r2SCAN+rVV10 run on (101)-oriented α-cristobalite SiO2 with 4.9 single surface silanol groups per square nanometer, etch step (*CH2)SiF3 + HF(g) + H2O(g) → *CH3 + H2O(g) + SiF4(g) (HF breaking the last Si-C back bond, with H2O as the proton's relay), 1.63 nm² cell finished: newly formed C–H bond distance in the product state = 1.09 Å